Computed values

Calculations on Ca on Hf's site next to interstitial H in monoclinic HfO2 in P21/c (charge -1) with r²SCAN yield a net Bader charge of one hafnium atom located 3.7 Å from the centre of the defect of 2.63 e and a net Bader charge of one hafnium atom located 3.8 Å from the centre of the defect of 2.64 e. With rev-vdW-DF2, we obtain for SiH2CH3/NbSi2(10-12) (Si-terminated, Si precoverage 13.7 nm⁻²) (supercell area of 1.53 nm²) (remark: the layer has a lower arrangement that the search missed) an adsorbate net charge from Bader charge analysis of 0.16 e, a ΔΦ (after minus before adsorption) of -0.23 eV and a top harmonic vibrational frequency of the adsorbed species of 3020 1/cm. Calculations on the C_i–Al_Si center in Si (net spin moment: 0 μB for charge +1, 1 μB for charge 0, metastable defect configuration for charge 0) with HSE (remark: it has rearranged away from the named sites; the same atoms are lower as another defect; such energies were too low in their lab check) yield a vertical emission energy for recombination of a conduction band electron with the defect in charge state +1 of 0.51 eV, a vertical electron photoionization energy of the defect in charge state 0 of 0.61 eV, a vertical emission energy for radiative capture of a hole by the defect in charge state 0 of 0.53 eV and a vertical absorption energy for exciting a valence band electron to the defect at charge +1 of 0.63 eV. With r2SCAN+rVV10, we obtain for the etch step (*O)3Si(CH3) + HF(g) → (*O)2SiF(CH3) + *OH (HF breaking the Si-O back bond) on α-cristobalite SiO2(101) with 4.9 Si-CH3 per nm² (1.63 nm² cell) an E_HOMO (slab, before reaction, vs. vacuum) of -7.32 eV, a lowest unoccupied orbital energy of the initial slab on the absolute vacuum scale of -0.64 eV and a dipole change Δμ per cell along the outward surface normal (adsorbed-product state minus starting surface) of -0.01 e Å. With rev-vdW-DF2//r2SCAN+rVV10, we obtain for the reaction AlCl3(g) + NH2* → NH(AlCl2)* + HCl(g) (exchange with a surface group; the two bonds swap partners) at a surface In atom on H-precovered InN(0001), reaction site excepted (θ_H = 0.75 ML, neighbouring In site occupied by H, cell area 1.30 nm²) (remark: not checked against measurements; a higher saddle may lie on the way; other bonds change too; the saddle covers only a later part of the step; the saddle may be that of another motion; the surface rearranged as it relaxed) an activation barrier relative to an intermediate of 2.53 eV, a ΔETS with reactants at infinite separation as reference of -0.30 eV and an overall activation energy, largest rise from any state to a later one, with desorption included of 2.70 eV. Calculations on gaseous SiBr(NMe2) (name: bromo(dimethylamido)silicon) with binary-encounter-Bethe (BEB) theory on G0W0 levels//ωB97X-D3(BJ) (remark: not checked against measurements) yield a Maxwellian electron-impact ionization rate coefficient at Te = 2 eV of 6.5e-16 m³/s, a Maxwellian electron-impact ionization rate coefficient at Te = 3 eV of 4.7e-15 m³/s, a Maxwellian electron-impact ionization rate coefficient at Te = 5 eV of 2.7e-14 m³/s and a Maxwellian electron-impact ionization rate coefficient at Te = 10 eV of 1.3e-13 m³/s. Calculations on ruthenium at the symmetric [1-10] tilt boundary Σ3 (112) of fcc iridium (sitting substitutionally on Ir positions, solute excess counted as 1.38 solute atoms per nm²) with r2SCAN + Landauer transport (remark: this method missed its lab check on pure metals' clean boundaries; the solute hardly binds there; the solute's site lies off the boundary plane; may not be converged) yield an impurity-induced excess boundary resistance (resistance × area) of 0.014 fΩ m², an areal resistance of 0.588 fΩ m², a mean reflection coefficient for electrons of 54.0 % and a Landauer conductance per unit area of 0.9177 ×10¹⁵ S/m². With HSE, we obtain for oxygen interstitial close to the amorphous HfO2/amorphous Al2O3 interface (at a depth of 4.4 Å in amorphous HfO2 from interface 2, bonded to 1 Hf + 2 O for q = +2 and to 3 Hf for q = -2) (remark: one site in one model; not converged with the cell's size; this method missed its lab check) a 0/-2 CTL referenced to the VBM of amorphous HfO2 of 1.27 eV, a depth of the (0/-2) defect level below the conduction band edge of amorphous HfO2 of 4.29 eV, a 0/-2 CTL referenced to the VBM of amorphous Al2O3 of 1.01 eV and a depth of the (0/-2) defect level below the conduction band edge of amorphous Al2O3 of 4.43 eV. With r2SCAN+rVV10, we obtain for SiMe2(NMe2)2 adsorbed on fluorinated bixbyite In2O3(111), with 3.4 bridging F per nm² (molecularly adsorbed at 0.56 per nm²) (remark: a bond of the surface opens) a surface preparation energy (distortion to the adsorption geometry) of 0.52 eV, a deformation energy of the adsorbate of 0.77 eV, an interaction energy between the deformed adsorbate and the deformed surface of -2.82 eV and a ΔEc,nl on adsorption (nonlocal dispersion term) of -0.80 eV. With GGA-PBEsol, we obtain for the [11-2]-oriented open step on the nitrogen-terminated (111) face of TiN in Fm-3m (unreconstructed single-layer step, (243) vicinal, 8.9 Å terraces, second-lowest-energy PBEsol edge termination at midway chemical potentials, least-coordinated atom N with 2 neighbours, stoichiometric) (remark: the same calculation in r2SCAN+rVV10 missed its lab check; may include a rearrangement that the flat terrace's cell can't make; the unreconstructed terrace may be unstable against steps) a step formation energy E_step per unit cell along the step of 960 meV and a step energy per unit length of 186.1 meV/Å. With HSE, we obtain for the point defect Sc_Y in C-type Y2O3 (Y site with 6 O ligands, mean bond length 2.28 Å, net spin moment 0 μB when the charge is 0 and 1 μB when it is -1) (remark: from an extrapolated curve; such barriers missed their lab check, and real ones can be far lower) a height of the crossing point above the initial-state minimum in the configuration coordinate diagram, electron capture at q = 0 of 0.22 eV and an activation barrier for capture of an electron at charge 0, Marcus model of 0.22 eV. Calculations on cerium-doped HfO2, antipolar orthorhombic phase (Pbca), dopant concentration 6.25% of cation sites (polar-phase (001) in-plane lattice, ε∥ = +1%, this phase in its lowest-energy epitaxial orientation, single quasirandom Hf30Ce2O64 supercell) with r2SCAN+rVV10 (remark: not checked against measurements) yield an energy relative to the polar orthorhombic Pca2_1 film of -16.8 meV per formula unit. With r²SCAN, we obtain for a Zn atom (bonded to 4 O; 3.19 Å from the defect) at an O vacancy with one H 2.9 Å away (charge -1; as H on metal; the missing O was bonded to 4 Zn; the metals nearest to the vacant site are Zn at 1.1 Å, Zn at 1.6 Å, Zn at 2.2 Å, Zn at 3.2 Å and Zn at 3.3 Å) in a-InGaZnO (In:Ga:Zn = 1:1:4) (remark: such values missed their lab check; a learned potential made the glass; metals trap two of the electrons, and in HSE06 such forms are almost never as stable as charge +1; includes a lasting rearrangement of the glass) a ⁶⁷Zn quadrupole coupling constant (C_Q) of 21.3 MHz and an EFG tensor asymmetry of 0.72. Calculations on Si(OH)2F–OSi(OH)3 + H3O⁺(aq) (Si–O acid hydrolysis, SiO2 cluster model) (with 6 extra explicit water molecules and 1 M etchant, via an associative route) with LC-ωPBE-D3(BJ)/SMD//B3LYP-D4 (remark: this method missed its lab check; the change with temperature is unreliable; probably too high, as the hydronium must stay beside the bond) yield a log10 k (Eyring, per bond, k in s⁻¹, 80 °C, 1 M etchant) of 1.6 and a log10 k (Eyring, per bond, k in s⁻¹, 160 °C, 1 M etchant) of 1.5. With r2SCAN-D4/SMD//B3LYP-D4 with 12 explicit outer waters, we obtain for the equilibrium [TaO(OH)4(H2O)]⁻ + C9H7NO ⇌ [TaO(C9H6NO)(OH)3]⁻ + 2 H2O in aqueous solution (ligand, in any protonation state: 8-hydroxyquinolinate) (remark: not checked against measurements, and ωB97M-V/SMD's mean absolute error on binding constants is 2.5 log units) a log Keq at 25 °C of 10.4. Calculations on an O atom (bonded to 2 Ga and 1 Zn; 3.07 Å from the defect) at an O vacancy holding two H (charge 0; as two H on metals; the missing O was bonded to 2 In, 1 Ga and 1 Zn; nearest metals In at 2.0 Å, In at 2.2 Å, Ga at 2.3 Å, Zn at 2.8 Å and Ga at 3.3 Å) in a-InGaZnO (In:Ga:Zn = 3:1:2) with LAK on r2SCAN geometries (remark: such values missed their lab check; a learned potential made the glass; includes a lasting rearrangement of the glass) yield a ¹⁷O C_Q of 5.31 MHz.